Calculated properties

CuCd2GaSe4 (copper cadmium gallium selenide) (space group I-42m) by r²SCAN+rVV10 => mean Bader basin volume (Cu) 15.9 Å³, mean Bader basin volume (Cd) 21.6 Å³, mean Bader basin volume (Ga) 14.9 Å³, mean Bader basin volume (Se) 31.1 Å³